Computed values

An O atom (bonded to 4 Zn; to 1 In and 3 Zn without the defect; 2.65 Å from the defect) at an O vacancy holding one H (charge -1; as H on metal; the missing O was bonded to 4 Zn; nearest metals Zn at 1.7 Å, Zn at 1.8 Å, Zn at 2.3 Å, Zn at 3.2 Å and Zn at 3.4 Å) in amorphous In-Zn oxide (In:Zn = 1:2) was studied in LAK on r²SCAN geometries (remark: such values missed their lab check; a learned potential made the glass; it may ionize in a larger cell; metals trap two of the electrons, and in HSE06 such forms are almost never as stable as charge +1; includes a lasting rearrangement of the glass), where its C_Q (e²qQ/h) of ¹⁷O equals 2.60 MHz.
Within HSE06 (relaxed in HSE06) + transition-state theory with r²SCAN prefactors, H interstitial in an amorphous In-Ti mixed oxide (In:Ti = 5:1 by moles of metal) (155-atom sample no. 6) (remark: a learned potential made the glass; the activation energy is too high, to judge by measurements on In-Ga-Zn oxides) is found to have a log10(D [cm²/s]) (q = +1, T = 100 °C) of -18.6, a log10(D [cm²/s]) (q = +1, T = 200 °C) of -14.8, a log10(D [cm²/s]) (q = +1, T = 300 °C) of -12.3 and a log10(D [cm²/s]) (q = +1, T = 400 °C) of -10.7.